Simulation summary

Task: estimate the r2SCAN+rVV10 result for MoCl5 adsorbed on OH-terminated 4H-SiC(0001) (one OH per surface Si atom) (0.98 nm² cell) (remark: not checked against measurements; on the hexagonally stacked one of this polytype's two terraces).
Answer: adsorption energy for molecular (undissociated) adsorption, negative if favourable -0.49 eV

Q: What does transition-state theory on PBE0-D3(BJ) on r2SCAN+rVV10 geometries give for one Ar atom in non-crystalline Ta₂O₅ (remark: not checked against measurements; a learned potential made the glass; uncertain by an order of magnitude or more; a real film may be far more permeable; in some cells one of the path's saddles is unconfirmed, so the barrier may be too low)?
A: The log₁₀[P/(mol m⁻¹ s⁻¹ Pa⁻¹)] for the dilute gas at 25 °C, 5-cell median is -71.1, the log₁₀[P/(mol m⁻¹ s⁻¹ Pa⁻¹)] for the dilute gas at 200 °C, 5-cell median is -50.1 and the log₁₀[P/(mol m⁻¹ s⁻¹ Pa⁻¹)] for the dilute gas at 400 °C, 5-cell median is -39.5.

Task: estimate the DFT (LDA) result for polar orthorhombic (space group No. 29, Pca2_1) ZrO₂ containing Mo on 6.25% of cation sites and compensating cation-site vacancies on 3.12% of cation sites (stress-free, one quasi-random Zr29Mo2O64 cell, single domain, axis 1 the long one and 3 along the polarization as counted from fluorite) (remark: not checked against measurements).
Answer: elastic modulus C11 353 GPa, elastic modulus C22 350 GPa, elastic modulus C33 330 GPa, elastic modulus C23 120 GPa, elastic modulus C13 110 GPa and elastic modulus C12 146 GPa

Q: What does PBE0-D3(BJ)//ωB97X-D3(BJ) give for the polar dissociation of an isolated ZnH(NiPr₂) molecule to Zn(NiPr₂)⁺ and H⁻ by electron impact (remark: not checked against measurements; a ground state's spin is unsure)?
A: The thermochemical threshold at 0 K is 9.60 eV.

Q: What does HSE06 on r2SCAN geometries give for an O atom (bonded to 1 Ga and 3 Zn; 3.04 Å from the defect) at interstitial H (charge +1; as a hydroxyl; nearest metals Zn at 2.4 Å, Zn at 2.5 Å, Zn at 2.7 Å, In at 3.1 Å and Ga at 3.4 Å) in low-density a-InGaZnO₄ (ρ = 5.53 g/cm³) (remark: such values missed their lab check; a learned potential made the glass; includes a lasting rearrangement of the glass)?
A: The ¹⁷O QCC (C_Q) is 1.79 MHz.

Q: What does transition-state theory on optB88-vdW//r2SCAN+rVV10 give for the reaction Si(nBu)(OH)3 → C4H11O3Si* + H* (by O-H scission; Si(nBu)(OH)3 = butyltrihydroxysilane) on bare Cu(111) (0.88 nm² cell, gas at 10 Pa) (remark: r2SCAN+rVV10 missed its lab check on sticking probabilities; crowded by its periodic images)?
A: The Arrhenius activation energy at 250 °C, relative to the adsorbed state is 0.86 eV, the log10(k/s⁻¹) from the adsorbed state at 250 °C is 4.1, the log10 of the back-reaction rate constant in s⁻¹ at 250 °C is 3.5 and the log10 of the probability of reaction per gas-surface collision at 250 °C is -4.9.

Q: What does ωB97M-V/C-PCM//B3LYP-D4 give for water-induced Si–O bond scission in aqueous Si(OH)F₂-OSi(OH)₃ (a molecular model of SiO₂) (3 further explicit waters, in pure water, associative path) (remark: this method missed its lab check)?
A: The Gibbs free energy of the reactant complex relative to the separated reactants at 25 °C is -3.2 kJ/mol, the relative Gibbs energy of TS1 (Si-O formation, 25 °C, separated reactants taken as zero) is 26.8 kJ/mol, the ΔG of the first intermediate (adduct) vs. separated reactants at 25 °C is 23.0 kJ/mol, the Gibbs energy ΔG of transition state 2 (transfer of hydrogen) relative to the infinitely separated reactants at 25 °C is 31.4 kJ/mol, the Gibbs free energy of the second intermediate (adduct) relative to the separated reactants at 25 °C is 36.1 kJ/mol and the free energy of the H-transfer transition state TS3 relative to the isolated reactants at 25 °C is 39.6 kJ/mol.

Q: What does ωB97M-V//ωB97X-D3(BJ) give for the gas-phase dissociative ionization e⁻ + TeMe(CF3) → TeMe + CF3⁺ + 2 e⁻ (remark: not checked against measurements)?
A: The thermochemical threshold at 0 K is 11.18 eV.

Task: estimate the r2SCAN+rVV10//rev-vdW-DF2 result for chlorine transfer from adsorbed Al(N(CH₃)₂)Cl to the Al/Co-terminated CoAl(110) surface leaving adsorbed Al(N(CH₃)₂) (remark: the same calculation in rev-vdW-DF2 missed its lab check; the slab's lower magnetic state isn't used).
Answer: activation energy from the adsorbed reactant 0.36 eV

Task: estimate the HSE06 ΔSCF on r2SCAN+rVV10 geometries result for a Cl atom (bonded to Ta; Cl-Ta 2.31 Å; one of 4 alike) of intact adsorbed TaCl5 on α-quartz SiO2(0001) with 9.7 geminal silanols per nm² (coverage 0.70 per nm²) (remark: its lab check passed, but had no case like this).
Answer: Cl 2p3/2 binding energy (referenced to the vacuum level of the adsorbate-free surface, calibrated to one measured line) 204.79 eV

Task: estimate the transition-state theory on rev-vdW-DF2//r2SCAN+rVV10 (no better than guessing on published processes) result for the initial uptake of bis(ethylcyclopentadienyl)ruthenium after the inhibitor 1-octanethiol (100 Pa; a layer with a one-molecule gap in each cell wherever it stays) on bare Cu(111) versus methylated amorphous SiO2 (a model of SiOCH), with 2.8 Si-CH3 and 1.4 OH per nm² (precursor at 10 Pa) (remark: this method missed its lab check on sticking probabilities; first steps on ideal surfaces, not a film's selectivity; one patch of a glass that a learned potential made; the limits are for a further step that takes 1 s or no time; the slab may have a lower form; this approach missed its lab check on selectivity; uptake on Cu(111) is rough; uptake on SiOCH may be too high).
Answer: lower bound on the uptake rate on Cu(111) relative to that on SiOCH at 150 °C, as log10 -27.6, lower bound on the uptake rate on Cu(111) relative to that on SiOCH at 250 °C, as log10 -20.8, upper estimate of log10 of the uptake rate on Cu(111) relative to SiOCH at 150 °C -9.1 and upper estimate of log10 of the uptake rate on Cu(111) relative to SiOCH at 250 °C -8.3

Task: estimate the RPBE//rev-vdW-DF2 result for MoH2 adsorbed on Mo(111) (remark: the same calculation in rev-vdW-DF2 missed its lab check).
Answer: formation energy relative to Mo(s) and H₂(g) -0.96 eV